Calculated properties

1. bare Al(111) surface, ordered monolayer of C6H6O (R-OH → RO* + ½ H2, R = phenyl), coverage 4.84 molecules nm⁻², 2 per surface cell: rev-vdW-DF2 (remark: not checked against measurements) surface work function prior to functionalisation 4.24 eV
2. bare Cu(110) surface, ordered monolayer of the carboxylic acid C5H10O2 (R-COOH → RCOO* + ½ H2, R = butyl), coverage 5.58 molecules nm⁻², 1 per surface cell: BEEF-vdW on rev-vdW-DF2 geometries (remark: not checked against measurements) surface work function prior to functionalisation 4.64 eV
3. bare Ag(111), ordered monolayer of the thiol C11H22S (R-SH → RS* + ½ H2, R = undec-10-enyl), 4.63 molecules per nm², 1 per cell: BEEF-vdW on rev-vdW-DF2 geometries (remark: not checked against measurements) surface work function prior to functionalisation 4.65 eV